Calculated properties

free-standing ZrO₂ slab (parent phase: monoclinic P21/c, orientation: (110), cation layers: 10), adsorbate-free; one-shot HSE06 on r²SCAN+rVV10 orbitals and geometries (remark: this method missed its lab check; the k-mesh can miss a band edge); ionisation energy (from the bulk band edge, mean of both faces) 6.83 eV